An isolated sheet of Al5 In1 Se3 Te3 was studied in PBEsol (remark: doubtful), where its ionisation energy equals 5.43 eV.

Within LDA, PdSe (palladium monoselenide) (P63/mmc, hexagonal) is found to have a calculated bandgap of 0.00 eV. In the lab, PdSe (P42/m) shows a band gap of 0.2 eV (thermal gap).

A (110) slab of stishovite (silicon(IV) oxide) (5.9 Å film) was studied in WC, where its ionisation energy equals 8.13 eV. In the lab, SiO2 (amorphous) shows an ionisation energy of 9.4 eV.

Within LDA, C1 Ge1 Si2 (Pmn21, orthorhombic) is found to have a density of states within about 0.4 eV of the Fermi energy of 0.160 states/eV per atom.

BaSrPt2Sb6 (Amm2) was studied in PBE, where its volume per atom equals 28.2 Å³/atom.

Within LDA, Sc2GaPO7 (Cm) is found to have an E_form of -3.16 eV/atom.

Within r2SCAN, Ge1 Nb1 Si3 Ti1(100) surface (C2, monoclinic) (8.4 Å film) is found to have a density of states within about 0.2 eV of the Fermi energy of 0.483 states/eV per atom.

The (010) surface of PdAuSn8 (C222) (11.6 Å film) was studied in PBE, where its γ_surf equals 0.33 J/m2.

ordered Ba0.5Sr1.5H3NSe6 (P-6, hexagonal) was studied in PET-MAD-S 1.6+D3(BJ) (machine-learned potential), where its frequency of the highest optical mode at Γ in the computed cell equals 2375 cm⁻¹.

Within SevenNet-l3i5 (machine-learned potential), Ge1 Ni1 Ru1 Si1 (Pm, monoclinic) is found to have a GH of 60.07 GPa and an E_VRH of 162.1 GPa.

CsCl-type ruthenium monoaluminide(110) surface (12.7 Å film) was studied in PBEsol, where its γ_surf equals 2.58 J/m2.

Within PET-MAD-S 1.6 (machine-learned potential), a neutral Ba vacancy in cubic perovskite BaNbO3 (Pm-3m) (40-atom cell, from the pure elements) is found to have a formation enthalpy of 2.88 eV.